According to SevenNet-l3i5 (machine-learned potential), NaAl2NbO6 [P4mm] has an average volume per atom of 13.0 Å³ per atom. At the PET-OMat-S (machine-learned potential) level, Cs₂PbGeI₆ [Fm-3m] (+3% (001) biaxial strain) shows an average volume per atom of 50.0 Å³ per atom. At the DFT (PBE) level, RhCu [Pm-3m] (at 12 GPa) shows an average volume per atom of 12.4 Å³ per atom. According to DFT (PBEsol), WSiC₂ [P6₃mc] (-3% (11-20) biaxial strain) has an average volume per atom of 11.1 Å³ per atom. According to DFT (PBE), GaAl6P7 [I-4m2] has an average volume per atom of 21.1 Å³ per atom. At the PET-OMAD-S+D3(BJ) (machine-learned potential) level, Cs₂Pt₃S₂Se₂ [Fmm2] (+1% (001) biaxial strain) shows an average volume per atom of 25.3 Å³ per atom. According to r2SCAN meta-GGA, CoNiAl₂ [P4/mmm] has an average volume per atom of 11.5 Å³ per atom. At the DFT (PBE) level, Hg₃Zn₂Se₂Te₃ [R3m] (uniaxial [11-20] strain of +2.4%) shows an average volume per atom of 31.6 Å³ per atom. At the LAK level, lithium indate [R-3m] shows an average volume per atom of 11.2 Å³ per atom. At the DFT-LDA level, Sn2CGe [P-4m2] (at 1.5 GPa) shows an average volume per atom of 20.3 Å³ per atom. At the PET-OMAD-S (machine-learned potential) level, W₂MoSi₆ [C222] (-1.2% (100) biaxial strain) shows an average volume per atom of 13.1 Å³ per atom. At the PET-OMAD-S (machine-learned potential) level, TaW2MoN4 [P3m1] (+2.4% biaxial strain in the (0001) plane) shows an average volume per atom of 12.2 Å³ per atom.